First-principles data

We ran LDA (VWN) on rhombohedral La2Au (R-3m, No. 166) and found that its calculated bandgap is 0.00 eV.
When AlSiS3 (C2/m) is calculated with HSE06+D3(BJ), the average electron effective mass is 0.40 m₀.
When orthorhombic Y2NiP (Amm2, No. 38) is calculated with SevenNet-0 (machine-learned potential), the mean atomic volume is 20.4 Å³/atom.
We ran PET-OMat-S (machine-learned potential) on tetragonal Ti3MoRu4 (P4/mmm, No. 123) and found that its bulk modulus K is 221 GPa.
We ran RS-DDH on rhombohedral InNH2 (R3m, No. 160) and found that its calculated lowest direct bandgap is 3.696 eV.
We ran PET-OMat-S (machine-learned potential) on tetragonal Mg3TaPd4 (P4/mmm, No. 123) (remark: without LO-TO splitting) and found that its top zone-centre optical mode is 283 cm⁻¹.
When rhombohedral tellurium (R-3, No. 148) (at 1.5 GPa) is calculated with PET-OMAD-S (machine-learned potential), the wavenumber of the lowest-lying optical phonon at the Brillouin zone centre (negative if imaginary) is 67.90 cm⁻¹.
We ran DFT (PBEsol) on trigonal K3Ta2PO9 (P-3m1, No. 164) and found that its calculated bandgap is 2.44 eV.
We ran DFT (r2SCAN) on monoclinic RaS2 (C2/c, No. 15) and found that its wavenumber of the lowest-lying optical phonon at the Brillouin zone centre (negative if imaginary) is 50.96 cm⁻¹.
When tetragonal TaRu5Si4 (P4/mmm, No. 123) (-1.5% biaxial strain in the (110) plane) is calculated with SevenNet-0 (machine-learned potential) (remark: without LO-TO splitting), the top zone-centre optical mode is 362 cm⁻¹.
When alpha-NaFeO2-type SrHfN2 (R-3m, No. 166) (+2% biaxial strain in the (0001) plane) is calculated with DFT (PBEsol), the energy difference ΔE with respect to the unstrained lattice is 12.66 meV/atom and the average of the two in-plane principal stresses (tension taken as positive) is 7.184 GPa.
We ran DFT (PBEsol) on orthorhombic RuIr3 (Pmmm, No. 47) and found that its heat of formation is -0.02 eV/atom.
When orthorhombic AgNiCu2 (Pmm2, No. 25) is calculated with hybrid DFT (HSE06), the calculated bandgap is 0.00 eV.
We ran hybrid DFT (HSE06) on RhZn2Ga (P4/mmm) and found that its electronic density of states near the Fermi level (within about 0.2 eV) is 0.309 states/eV per atom and its mean magnitude of the group velocity on the Fermi surface is 9.765 10⁵ m/s.
We ran DFT (r2SCAN) on monoclinic Ba2CaSr3F6 (C2/m, No. 12) and found that its mean atomic volume is 26.2 Å³/atom.
We ran DFT (PBEsol) on MgCaO2 (R-3m) (-0.8% biaxial strain in the (0001) plane) and found that its energy difference ΔE with respect to the unstrained lattice is 1.339 meV/atom and its average of the two in-plane principal stresses (tension taken as positive) is -2.377 GPa.